DFT results

trigonal ordered Si0.5Ge0.125Sn0.375 in P3m1, under biaxial strain of +1.6% in the (0001) plane by PET-MAD-S 1.6 (machine-learned potential) -> average volume per atom 26.5 Å3/atom
tetragonal BaSrYVO6 in I-4 by HSE06 -> average volume per atom 13.5 Å3/atom
Al3In3P2As3Sb in Pmm2 by HSEsol -> theoretical VBM–CBM gap 1.20 eV
tetragonal ZrTiFe2Ir2Ga2 in I-4 by PET-OMat-S (machine-learned potential) -> average volume per atom 14.3 Å3/atom
orthorhombic BaPbMnO4 in Fmm2, at the lattice parameters of BaCaMnO4 by PBEsol (remark: doubtful: it relaxed to a cell whose proportions differ from the given one's by over 8%) -> net spin moment 0.00 μB per atom
tetragonal TaRh2Al in P4/mmm by BEEF-vdW (remark: without LO-TO splitting) -> highest Γ-point phonon frequency 326 cm-1
cubic Cs2LiNF6 in Fm-3m by WC -> theoretical minimum direct band gap 3.014 eV
Y2IrCo in P4/mmm by PBEsol -> electronic density of states near the Fermi level (within about 0.2 eV) 0.435 states/eV per atom, average electron speed at the Fermi level 5.412 10⁵ m/s, electron spin polarization in an energy window around E_F 8.26 %, largest atomic spin magnetic moment 0.742 μB, E_MAE (easy axis > 0) -0.111 meV atom⁻¹, magnetocrystalline anisotropy constant K (K > 0 for an easy axis) -0.946 MJ/m³
orthorhombic Pd2PtCu5 in Cmmm by EAM (force field) -> average volume per atom 12.8 Å3/atom
trigonal CsInSnF6 in P312 by PBEsol (remark: doubtful) -> average electron effective mass 1.81 mₑ
Na2ScTiO4 in P2/m, +0.8% biaxial strain in the (001) plane by TASK -> net spin moment 0.12 μB per atom
Co4Ag in R-3m by PBEsol -> E_form 0.23 eV/atom